DFT results

r2SCAN+rVV10 run on porous low-k organosilicate glass (SiCOH) with two methyl groups per three Si atoms (simulated as Si27C18O45H54), reaction Si-O + HBr → Si-Br + H-O of one molecule with one Si-O bond, TS, one typical site with d(Si–O) = 1.62 Å and ∠Si–O–Si = 141° before reaction, attacked Si bound to 3 O + 1 C, leaving O to 2 Si (remark: the glass is a bond-switching model) finished: distance from the attacked Si to the leaving O = 1.93 Å, distance from the attacked Si to the molecule's Br = 2.55 Å, distance from the molecule's Br to the transferred H = 2.07 Å, distance from the leaving O to the transferred H = 0.99 Å
r2SCAN+rVV10 run on BPSG oxide with atomic ratios B/Si = 3/14 and P/Si = 2/14 (simulation cell Si28B6P4O75), reaction Si-O + NH3 → Si-NH2 + H-O of one molecule with one Si-O bond, pre-reaction complex at a representative 1.61 Å Si–O bond, attacked Si coordinated by 4 O, leaving O by 2 Si at 150° to that bond (remark: the glass is a bond-switching model; other bonds change too) finished: distance from the attacked Si to the leaving O = 1.61 Å, distance from the attacked Si to the molecule's N = 3.40 Å, distance from the molecule's N to the transferred H = 1.02 Å, distance from the leaving O to the transferred H = 2.74 Å
r2SCAN+rVV10 run on amorphous SiO2, reaction Si-O + HBr → Si-Br + H-O of one molecule with one Si-O bond, at one 1.63 Å bond picked for a low transition state, with the attacked Si bonded to 4 O, and the leaving O to 2 Si at an angle of 122° to the bond, in the product (remark: a learned potential made the glass) finished: distance from the attacked Si to the leaving O = 3.28 Å, distance from the attacked Si to the molecule's Br = 2.24 Å, distance from the molecule's Br to the transferred H = 2.59 Å, distance from the leaving O to the transferred H = 0.97 Å
r2SCAN+rVV10 run on amorphous organosilicate dielectric (SiCOH) averaging 0.33 methyl groups per silicon atom (simulated as Si30C10O55H30), reaction Si-O + H2O → Si-OH + H-O of one molecule with one Si-O bond, product of attack on Si with 4 O ligands, at one bond of length 1.62 Å selected for a low TS, leaving O attached to 2 Si at 122° relative to the bond (remark: the glass is a bond-switching model) finished: distance from the attacked Si to the leaving O = 3.26 Å, distance from the attacked Si to the molecule's O = 1.60 Å, distance from the molecule's O to the transferred H = 3.17 Å, distance from the leaving O to the transferred H = 0.97 Å
r2SCAN+rVV10 run on FSG (SiOF) with 7 at.% F (modeled as Si36F8O68), reaction Si-O + H2O → Si-OH + H-O of one molecule with one Si-O bond, pre-reaction complex at a representative 1.62 Å Si–O bond, attacked Si coordinated by 4 O, leaving O by 2 Si at 135° to that bond (remark: the glass is a bond-switching model) finished: distance from the attacked Si to the leaving O = 1.62 Å, distance from the attacked Si to the molecule's O = 3.71 Å, distance from the molecule's O to the transferred H = 0.97 Å, distance from the leaving O to the transferred H = 3.68 Å